## VAu3 [No. 123]
DFT-r2SCAN results
formation energy from the elements: -0.1 eV/atom

## Ba2In3GaAl4 [No. 115]
DFT-r2SCAN results
ε″ (interband, 3 eV): 16
ε″ (interband, 5 eV): 4.3

## C15H12Br2N2O3 [No. 9]
DFT-HSE06 results
computed smallest direct band-gap energy Eg,dir: 3.27 eV
computed SOC-corrected band gap: 3.18 eV

## ZnCrSF5 [No. 1]
r2SCAN+U results
mh* along [101]: 9.8 mₑ
effective mass of holes in a direction inclined at 10° to [10−1]: 14 mₑ

## Zr2ZnGa [No. 11]
DFT-r2SCAN results
Ga 4p orbital occupancy per atom: 2.8
mean energy of the filled gallium 4p states measured from the Fermi level: -2.18 eV

## Ba7Cl2F12 [No. 174]
DFT-HSE06 results
computed smallest direct band-gap energy Eg,dir: 7.60 eV
computed SOC-corrected band gap: 7.56 eV

## Ti3Zn2Al4 [No. 12]
DFT-r2SCAN results
450 nm reflectance: 40 %
550 nm reflectance: 43 %
633 nm reflectance: 44 %
650 nm reflectance: 45 %

## BiTaO4 [P-1]
DFT-r2SCAN results
DOS effective mass md* of the conduction band: 3.7 mₑ
conduction-band effective DOS at room temperature: 1.8e+20 per cm³
energy separation between the two lowest conduction bands: 0.02 eV
mh*: 1.5 mₑ
density of states effective mass of holes: 2.4 mₑ
effective density of states in the valence band at room temperature: 9.6e+19 per cm³

## TlAcCl [R-3m]
r2SCAN shifted to the HSE06 gap + SOC results
computed blueshift of the absorption onset from the bandgap: 0.06 eV
direct optical absorption onset E_onset at 10 μm⁻¹: 1.25 eV
coefficient of direct absorption for 589 nm light: 45 per μm
photovoltaic efficiency limit of a 0.5 μm film from direct optical transitions: 25.8 %

## C4O2SCl4 [No. 15]
r2SCAN+rVV10 results
C–C nearest-neighbor distance: 1.34 Å
NN O–S separation: 1.44 Å
NN C–Cl separation: 1.68 Å

## K3RuCl6 [No. 14]
r2SCAN+rVV10 results
principal component of the electric field gradient at the ruthenium site: 18.0 ×10²¹ V/m²
ruthenium electric field gradient (EFG) asymmetry parameter: 0.24
absolute value of the nuclear quadrupole coupling constant of ruthenium: 201 MHz
position of the highest-frequency peak in the ruthenium NQR spectrum: 59.5 MHz

## Na2CaUO4 [No. 10]
r2SCAN+U results
total magnetic moment per atom: 0.2 μB per atom

## CsNa2TlI4 [No. 10]
r2SCAN shifted to the HSE06 gap + SOC results
direct optical absorption onset E_onset at 1 μm⁻¹: 3.62 eV
computed blueshift of the absorption onset from the bandgap: 0.20 eV
direct optical absorption onset E_onset at 10 μm⁻¹: 3.78 eV
coefficient of direct absorption for 589 nm light: 0.00 per μm
photovoltaic efficiency limit of a 0.5 μm film from direct optical transitions: 0.8 %

## CaMg5 [P6/mmm]
DFT-r2SCAN results
450 nm reflectance: 78 %
550 nm reflectance: 79 %
633 nm reflectance: 79 %
650 nm reflectance: 78 %

## Na6Hg3F14 [No. 143]
DFT-r2SCAN results
total spin moment (SOC included): 1.96 μB per formula unit

## MgSnN2 [I-42d]
r2SCAN shifted to the HSE06 gap results
refractive index in the long-wavelength limit: 2.30
high-frequency dielectric constant ε∞: 5.28
refractive index at 589 nm: 2.53
static electronic birefringence: 0.019
birefringence at a wavelength of 589 nm: 0.026
direct optical absorption onset E_onset at 1 μm⁻¹: 2.19 eV